1. Sn3GeSi8 (space group Cm), -1.5% uniaxial strain along [001]: GFN1-xTB (tight binding) energy relative to the unstrained cell 1.048 meV/atom, uniaxial stress, positive in tension -0.989 GPa
2. trigonal InGa3Tl4Se8 (space group P3m1), -0.5% biaxial strain parallel to (0001): r2SCAN+D3(BJ) energy relative to the unstrained cell 0.368 meV/atom, mean in-plane stress, positive in tension -0.415 GPa
3. tetragonal W2SO5 (space group P4mm), +2.4% shear, axes [001] and [110]: DFT-PBEsol (remark: doubtful: it relaxed to a cell whose proportions differ from the given one's by over 8%) energy relative to the unstrained cell 0.256 meV/atom, shear stress 0.190 GPa
4. stannite Cu2CdGeSe4 (space group I-42m), -2% biaxial strain parallel to (001): DFT-PBEsol energy relative to the unstrained cell 4.407 meV/atom
5. monoclinic Zr8Co2N (space group C2/m), under uniaxial strain of +2.4% in the [010] direction, other dimensions fixed: DFT-PBEsol energy relative to the unstrained cell 6.747 meV/atom, uniaxial stress, positive in tension 4.999 GPa
6. tetragonal Sr2SnO4 (space group P42/ncm), (001) plane strained biaxially by +3.6%, remaining dimensions unchanged: rigid-ion Morse (force field) (remark: doubtful) energy relative to the unstrained cell 27.56 meV/atom, mean in-plane stress, positive in tension 7.289 GPa
7. tetragonal Pd3Zn2In (space group P4/mmm), uniaxial strain ∥ [100]: -1.2%: PET-MAD-S 1.6 (machine-learned potential) energy relative to the unstrained cell 0.328 meV/atom, uniaxial stress, positive in tension -0.577 GPa
8. nevskite (BiSe), under uniaxial strain of +1.5% in the [1-100] direction, other dimensions fixed: GFN1-xTB (tight binding) energy relative to the unstrained cell 1.697 meV/atom, uniaxial stress, positive in tension 1.303 GPa
9. trigonal Mg3Zn3S4Se2 (space group P3m1), uniaxial strain ∥ [1-100]: -2%: PET-MAD-S 1.6 (machine-learned potential) energy relative to the unstrained cell 1.950 meV/atom, uniaxial stress, positive in tension -1.377 GPa
10. hexagonal MoAu5 (space group P-62m), +1% biaxial strain parallel to (0001): EAM (force field) energy relative to the unstrained cell 2.152 meV/atom, mean in-plane stress, positive in tension 1.957 GPa
11. Ga6AlAs6Sb (space group R3m), +3% biaxial strain in the (11-20) plane, other dimensions held: PET-OMat-S+D3(BJ) (machine-learned potential) energy relative to the unstrained cell 19.38 meV/atom, mean in-plane stress, positive in tension 4.096 GPa
12. rhombohedral NiPbH6 (space group R-3m), -1.2% biaxial strain parallel to (10-10): DFT-r2SCAN energy relative to the unstrained cell 0.911 meV/atom, mean in-plane stress, positive in tension -1.151 GPa